DFT results

Q: What does r2SCAN give for the (001) surface of NbFeGe in Pnma (10.5 Å film)?
A: The nearest-neighbor distance averaged over all atoms is 2.538 Å, the slab thickness d between the centres of the outermost atoms is 10.05 Å and the minimum interatomic distance is 2.461 Å.

Task: estimate the PBEsol result for a film, in (100) orientation, of CaPdAuGa2 (≈8-Å-thick layer with the outermost Au substituted by Cu, indices in the ordered crystal's lattice basis).
Answer: nearest-neighbor distance averaged over all atoms 2.581 Å, distance between the outermost atomic planes 6.437 Å and distance from a substituent to the closest unsubstituted atom of the slab 2.439 Å

Task: estimate the r2SCAN result for an YNiGe3(100) slab in Cmmm (6.1 Å thick layer).
Answer: nearest-neighbor distance averaged over all atoms 2.475 Å, slab thickness d between the centres of the outermost atoms 4.358 Å and minimum interatomic distance 2.274 Å

Q: What does r2SCAN give for a TaVGe(100) slab in P4/nmm (8.9 Å thick layer)?
A: The nearest-neighbor distance averaged over all atoms is 2.556 Å, the slab thickness d between the centres of the outermost atoms is 7.563 Å and the minimum interatomic distance is 2.485 Å.

Q: What does r2SCAN give for a Sc4ZrN4(001) slab in I4/m (8.9 Å thick layer)?
A: The nearest-neighbor distance averaged over all atoms is 2.167 Å, the slab thickness d between the centres of the outermost atoms is 6.846 Å and the minimum interatomic distance is 2.146 Å.

Task: estimate the PBEsol result for a (001) film of ZnInGa (about 12 Å thick (on the ordered crystal's own axes), with Al for the outermost Ga).
Answer: nearest-neighbor distance averaged over all atoms 2.673 Å, distance between the outermost atomic planes 10.04 Å and distance from a substituent to the closest unsubstituted atom of the slab 2.563 Å

Task: estimate the r2SCAN result for a Hf2PdAu3(110) slab in P4mm (9.9 Å thick layer).
Answer: nearest-neighbor distance averaged over all atoms 2.790 Å, slab thickness d between the centres of the outermost atoms 7.571 Å and minimum interatomic distance 2.670 Å

Q: What does r2SCAN give for a La2PtGa(010) slab in P2_1/m (10.8 Å thick layer)?
A: The nearest-neighbor distance averaged over all atoms is 2.852 Å, the slab thickness d between the centres of the outermost atoms is 8.770 Å and the minimum interatomic distance is 2.632 Å.